According to LDA on r²SCAN+rVV10 geometries, an antipolar o-ZrO<sub>2</sub> (100) film (Pbca, freestanding, 6 cation layers thick) (indexed on a 10.1 × 5.3 × 5.1 Å cell, with 1 × (O replaced by 2 Cl) on each face per 27 Å² cell) (remark: not checked against measurements; the bare film is only metastable) has a ΔE<sub>rxn</sub> per O exchanged for 2 Cl (clean-slab reference, HCl consumed, H<sub>2</sub>O formed, negative if favored) of -1.761 eV.
According to r²SCAN on r²SCAN+rVV10 geometries, a free-standing (101) slab of polar orthorhombic (Pca21) HfO<sub>2</sub> with 8 cation layers (polar axis c, with 3 × (O replaced by NH) on each face per 36 Å² cell) (remark: not checked against measurements; includes the effect of the field from its faces' net charge; the bare film is only metastable; it may have no barrier to the lower form; only metastable) has a surface functionalization energy per O replaced by NH (from the bare film, reactant NH<sub>3</sub>, byproduct H<sub>2</sub>O, negative if downhill) of 0.938 eV.
At the LDA on r²SCAN+rVV10 geometries level, a T-phase (P42/nmc) Hf<sub>0.5</sub>Zr<sub>0.5</sub>O<sub>2</sub> (101) film with 5 layers of metal ions and vacuum on both sides (indexed on a 3.6 × 3.6 × 5.2 Å cell, Hf and Zr in alternate planes, with 1 × (O replaced by 2 F) on each face per 45 Å² cell) (remark: not checked against measurements; the bare film is only metastable) shows a ΔE<sub>rxn</sub> per O exchanged for 2 F (clean-slab reference, HF consumed, H<sub>2</sub>O formed, negative if favored) of -2.584 eV.